Task: estimate the r²SCAN+rVV10 result for tetragonal Ba3O2 (I41md).
Answer: net magnetic moment 0.0 μB/atom

Q: What does r²SCAN with HSE06 band edges give for Sb incorporated on the Ge sublattice in tetragonal Sr2MgGe2O7 (P-421m) (in the growth limit that most favours this defect)?
A: The formation energy with Fermi level in mid gap is 1.07 eV.

Q: What does r²SCAN give for rhombohedral RbBa2Os3O12 (R-3m)?
A: The Curie temperature is 43 K and the magnon bandwidth is 192 meV.

Task: estimate the r²SCAN result for tetragonal NbCo2Cu (P4/mmm) (remark: The state that began with all its spins parallel has lost its moments, and lies 14 meV per spin above this order in r2SCAN, which is far less than parallel spins do in the model. So its spins don't follow the model, and none of these values can be relied on).
Answer: Neel temperature 276 K, mean field temperature 348 K, Curie Weiss temperature -869 K, magnon bandwidth 336 meV, fastest magnon speed 150 km/s and slowest magnon speed 100 km/s

Task: estimate the r²SCAN result for trigonal Ni2IrZn3 (P-3m1).
Answer: field gradient Vzz (Ir) -1.63 ×10²¹ V/m², field gradient's asymmetry (Ir) 0.00, quadrupole coupling size (Ir) 32.2 MHz and highest NQR line (Ir) 16.1 MHz

Q: What does HSE give for interstitial As in Ga2SbAs (I-42d)?
A: The transition level above valence band (+1/-1) is 0.63 eV and the transition level below conduction band (+1/-1) is 0.43 eV.

In the lab, CuNb3O8 (P21/c) shows a band gap of 1.3 eV (300 K).
Task: estimate the G0W0@PBE result for CuNb3O8 (P21/c) (on the r2SCAN structure).
Answer: computed band gap 1.5 eV

Task: estimate the r²SCAN result for Au-197 Mossbauer data on tetragonal CaAgAu2 (P4/mmm).
Answer: quadrupole splitting (Au) -0.73 mm/s, field gradient Vzz (Au) -6.92 ×10²¹ V/m² and field gradient's asymmetry (Au) 0.00